compound & symmetry & system & method & result \\
\hline
HfP2S6 & R3 & at a temperature of 600 K & r2SCAN+rVV10 & median group velocity of heat-carrying phonons along the direction of highest thermal conductivity 2.1 km/s; median τ of heat-carrying phonons along the κ_max direction 11 ps \\
Ba3Al2N4 & Pnna & at 300 K & r²SCAN & median group speed of heat-carrying modes in the direction of poorest heat conduction 1.6 km/s; median lifetime of heat-carrying phonons along the direction of lowest thermal conductivity 8.5 ps \\
CaAl2Se4 & Cccm & at 600 K & r2SCAN+rVV10 & median group velocity of heat-carrying phonons along the direction of highest thermal conductivity 1.8 km/s; median τ of heat-carrying phonons along the κ_max direction 2.7 ps \\
HfS3 & P2_1/m & at a temperature of 600 K & r2SCAN+rVV10 & median group speed of heat-carrying modes in the direction of poorest heat conduction 1.5 km/s; median lifetime of heat-carrying phonons along the direction of lowest thermal conductivity 40 ps \\
Zr2S & Pnnm & at a temperature of 300 K & r²SCAN & median group speed of heat-carrying modes in the direction of poorest heat conduction 2.1 km/s; median lifetime of heat-carrying phonons along the direction of lowest thermal conductivity 21 ps \\
CsPrZnTe3 & Cmcm & at a temperature of 300 K & r2SCAN+rVV10 & median group velocity of heat-carrying phonons along the direction of highest thermal conductivity 1.2 km/s; median τ of heat-carrying phonons along the κ_max direction 9.3 ps \\
PrB3O6 & C2/c & at a temperature of 600 K & r²SCAN & median group speed of heat-carrying modes in the direction of poorest heat conduction 2.6 km/s; median lifetime of heat-carrying phonons along the direction of lowest thermal conductivity 2.8 ps \\
GaCrS3 & Pnma & at 300 K & r²SCAN & median group velocity of heat-carrying phonons along the direction of highest thermal conductivity 2.3 km/s; median τ of heat-carrying phonons along the κ_max direction 30 ps \\